{"formula": "gas-phase dissociation ZrCp(NMe2)3 → ZrCp(NMe2)2 + NMe2", "xc": "B2GP-PLYP-D3(BJ)//ωB97X-D3(BJ)", "remark": "not checked against measurements", "0 K bond dissociation energy [eV]": 3.67}
{"formula": "the gas-phase dissociation RhCl → Rh + Cl", "xc": "ωB97M-V//ωB97X-D3(BJ)", "remark": "not checked against measurements; a ground state's spin is unsure; an atom's spin-orbit lowering may be too small", "0 K bond dissociation energy [eV]": 3.73}
{"formula": "gas-phase dissociation Ru(dmbd)(CO)2 → Ru(CO)2 + dmbd", "case": "dmbd: 2,3-dimethylbutadiene", "xc": "ωB97M-V//ωB97X-D3(BJ)", "remark": "not checked against measurements", "0 K bond dissociation energy [eV]": 2.75}
{"formula": "gas-phase fragmentation of Li(OAc) into atomic lithium and OAc", "xc": "B2GP-PLYP-D3(BJ)//ωB97X-D3(BJ)", "remark": "not checked against measurements", "0 K bond dissociation energy [eV]": 5.13}
{"formula": "the gas-phase dissociation Se(SiMe3)Cl → Se(SiMe3) + Cl", "xc": "r²SCAN-D4//ωB97X-D3(BJ)", "remark": "not checked against measurements", "0 K bond dissociation energy [eV]": 2.64}
{"formula": "gas-phase dissociation GeHMeCl2 → GeHCl2 + CH3", "xc": "CCSD(T)//ωB97X-D3(BJ)", "remark": "not checked against measurements", "0 K bond dissociation energy [eV]": 3.44}
{"formula": "reaction IrO2Br(g) → IrO2(g) + Br(g)", "xc": "CCSD(T)//ωB97X-D3(BJ)", "remark": "not checked against measurements; some of this molecule's thresholds have a large triples correction", "0 K bond dissociation energy [eV]": 2.99}
{"formula": "reaction AsFCl(g) → AsCl(g) + F(g)", "xc": "ωB97M-V//ωB97X-D3(BJ)", "remark": "not checked against measurements", "0 K bond dissociation energy [eV]": 4.38}
{"formula": "gas-phase dissociation SiH2(thf) → SiH(thf) + H", "case": "thf: tetrahydrofuran", "xc": "r²SCAN-D4//ωB97X-D3(BJ)", "remark": "not checked against measurements", "0 K bond dissociation energy [eV]": 3.16}
{"formula": "reaction TaCl2Br3(g) → TaClBr3(g) + Cl(g)", "xc": "PBE0-D3(BJ)//ωB97X-D3(BJ)", "remark": "not checked against measurements", "0 K bond dissociation energy [eV]": 3.56}
{"formula": "gas-phase dissociation ZnCl2(OMe2) → ZnCl2 + Me2O", "xc": "ωB97M-V//ωB97X-D3(BJ)", "remark": "not checked against measurements", "0 K bond dissociation energy [eV]": 0.72}
{"formula": "reaction MoO2(NH2)(g) → MoO(NH2)(g) + O(g)", "xc": "PBE0-D3(BJ)//ωB97X-D3(BJ)", "remark": "not checked against measurements", "0 K bond dissociation energy [eV]": 6.38}
{"formula": "the gas-phase dissociation AlH2Ph → AlH2 + Ph", "xc": "CCSD(T)//ωB97X-D3(BJ)", "remark": "not checked against measurements", "0 K bond dissociation energy [eV]": 4.02}
{"formula": "the gas-phase dissociation B(SiH3)3 → B(SiH3)2 + SiH3", "xc": "CCSD(T)//ωB97X-D3(BJ)", "remark": "not checked against measurements", "0 K bond dissociation energy [eV]": 3.46}
{"formula": "gas-phase dissociation TeHEt → TeH + C2H5", "xc": "PBE0-D3(BJ)//ωB97X-D3(BJ)", "remark": "not checked against measurements", "0 K bond dissociation energy [eV]": 2.10}
{"formula": "gas-phase dissociation AlH(NHtBu) → AlH + NHtBu", "xc": "PBE0-D3(BJ)//ωB97X-D3(BJ)", "remark": "not checked against measurements", "0 K bond dissociation energy [eV]": 2.85}
{"formula": "reaction HfF(OH)2(g) → Hf(OH)2(g) + F(g)", "xc": "ωB97M-V//ωB97X-D3(BJ)", "remark": "not checked against measurements", "0 K bond dissociation energy [eV]": 6.57}
{"formula": "the gas-phase dissociation InEt2Cl → InEt2 + Cl", "xc": "CCSD(T)//ωB97X-D3(BJ)", "remark": "not checked against measurements", "0 K bond dissociation energy [eV]": 4.35}
{"formula": "gas-phase dissociation ZrCl3(SMe) → ZrCl3 + SMe", "xc": "PBE0-D3(BJ)//ωB97X-D3(BJ)", "remark": "not checked against measurements", "0 K bond dissociation energy [eV]": 3.53}
{"formula": "gas-phase dissociation Mo(CO)(CNMe) → Mo(CO) + CNMe", "case": "CNMe: methyl isocyanide", "xc": "B2GP-PLYP-D3(BJ)//ωB97X-D3(BJ)", "remark": "not checked against measurements; a ground state's spin is unsure", "0 K bond dissociation energy [eV]": 2.13}
{"formula": "gas-phase dissociation MoCpMe2 → MoMe2 + Cp", "xc": "B2GP-PLYP-D3(BJ)//ωB97X-D3(BJ)", "remark": "not checked against measurements; a ground state's spin is unsure", "0 K bond dissociation energy [eV]": 3.45}
{"formula": "reaction NbOF2(g) → NbF2(g) + O(g)", "xc": "r²SCAN-D4//ωB97X-D3(BJ)", "remark": "not checked against measurements", "0 K bond dissociation energy [eV]": 7.36}
{"formula": "gas-phase dissociation InH2(OSiMe3) → InH2 + OSiMe3", "xc": "B2GP-PLYP-D3(BJ)//ωB97X-D3(BJ)", "remark": "not checked against measurements", "0 K bond dissociation energy [eV]": 4.25}
{"formula": "gas-phase dissociation SnCl4(NHMe2) → SnCl4 + HNMe2", "xc": "PBE0-D3(BJ)//ωB97X-D3(BJ)", "remark": "not checked against measurements", "0 K bond dissociation energy [eV]": 0.84}